DFT results

The O_i defect in CaTa2O(P4O13)(P2O7) (C2/m) was studied in r²SCAN with HSE06 band edges, where its (+/0) defect level above the top of the valence band equals 1.78 eV, its (+/0) defect level below the bottom of the conduction band equals 3.04 eV, its (0/2−) defect level above the top of the valence band equals 2.87 eV and its (0/2−) defect level below the bottom of the conduction band equals 1.95 eV.
Within HSE06, the V_S defect in CuMg2InS4 (I-42m) is found to have a (2+/0) defect level above the top of the valence band of 0.70 eV, a (2+/0) defect level below the bottom of the conduction band of 1.70 eV, a (0/2−) defect level above the top of the valence band of 2.39 eV and a (0/2−) defect level below the bottom of the conduction band of 0.01 eV.
The Be_Al defect in aluminum sulfide (Al2S3) (I4_1/amd) (site 8e at 0 0.25 0.2) was studied in r²SCAN with HSE06 band edges (remark: further charges may be stable), where its (0/−) defect level above the top of the valence band equals 0.55 eV and its (0/−) defect level below the bottom of the conduction band equals 2.04 eV.
Within PBE0, the Ca_Zr-Si_Zr complex in monoclinic zirconia (remark: the host may rearrange around Ca_Zr–Si_Zr(0)) is found to have a (0/2−) defect level above the top of the valence band of 1.94 eV.